First-principles data

| crystal | symmetry | method | remark | energy of mixing ΔE_mix (reference states: GaSb and AlSb, both in space group F-43m) [meV atom⁻¹] |
|---|---|---|---|---|
| AlGa3Sb4 | P-43m, No. 215 | SCAN | doubtful: it includes the strain energy of another functional's geometry | 3.205 |